1. missing O atom with 2 H atoms added, near the boundary of amorphous SiO2 on amorphous InGaZnO4, 6.4 Å from interface 1 on the amorphous InGaZnO4 side: HSE06 (remark: one site in one model; a nearby site is lower; a lower state of another sort isn't counted; a lower structure may be missing; the passivant doesn't stay bonded at the defect; includes a wider rearrangement of the stack; an unsure charge correction; its depth differs with its charge; not checked against measurements) E_B (bound if positive) relative to 2 separate interstitial H atoms at 6.0 Å in a-InGaZnO4, for E_F = E_VBM(a-InGaZnO4) 0.27 eV, E_bind (>0 if bound) with respect to 2 separate H_i at 6.0 Å inside a-InGaZnO4, E_F at the a-InGaZnO4 mid-gap 0.27 eV, BE (positive if bound) vs. 2 separate interstitial H 6.0 Å into a-InGaZnO4, E_F set at the a-InGaZnO4 CBM 0.27 eV